Computed values

RPBE on rescaled r2SCAN geometries predicts that the H_i–S_Cu defect pair in cubic copper (Cu) (No. 225) (108-site cell, d_pair = 3.19 Å, 3 host neighbors in common, CN(H–Cu) = 6) (remark: not checked against measurements) has a binding energy (positive if they attract) of 0.040 eV.

RPBE on r2SCAN+rVV10 geometries predicts that one Cr atom on free-standing monolayer h-BN with a single B vacancy, at 4% biaxial tension (remark: the same calculation in r2SCAN+rVV10 missed its lab check) has a binding energy (at its deepest site, against the free atom, positive if bound) of 8.75 eV, an energy relative to the free atom (at the transition state for passing through) of -8.02 eV, an energy relative to an adatom on the pristine sheet (at its deepest site) of -8.85 eV and an energy relative to an adatom on the pristine sheet (at the transition state for passing through) of -8.11 eV.